Crystal  System  Functional  Remark  Computed band gap of the thin slab before the reaction step, including surface states [eV]  HOMO level of the slab before the etch step (E<sub>vac</sub> = 0) [eV]  Slab conduction band minimum (CBM) including surface states, relative to vacuum, before reaction [eV]  Computed E<sub>gap</sub> (thin slab, incl. surface states, TS) [eV]  Computed gap between the highest occupied and lowest unoccupied levels of the thin slab with adsorbed products, including surface states [eV]
amorphous SiO<sub>2</sub> slab terminated with OH at an areal density of 4.1 nm⁻²  etch step (*O)3SiF + MeOH(g) → (*O)2SiF(OCH3) + *OH (MeOH breaking the Si-O back bond), cleavage of the 1.63 Å bond of the Si initially coordinated by F at 1.58 Å and O at 1.60, 1.61 and 1.63 Å, cell area 1.45 nm²  HSE06-D3(BJ)//r2SCAN+rVV10  one patch of a glass that a learned potential made; one site of one small amorphous model; the reference surface relaxed to a lower form; the surface is metastable, as it has a lower form  7.35  -9.27  -1.92  7.32  7.53
silicon (100) surface in the 2×1 reconstruction with one hydrogen atom at each end of every dimer  etch step (*Si)2(*SiH)SiF + HF(g) → (*Si)(*SiH)SiF2 + *SiH (HF breaking the Si-Si back bond; biaxially strained by +2%), periodic slab with a lateral area of 1.23 nm²  HSE06-D3(BJ)//r2SCAN+rVV10  its k-points omit Γ, so the gap may be too wide  2.05  -5.87  -3.83  2.02  2.17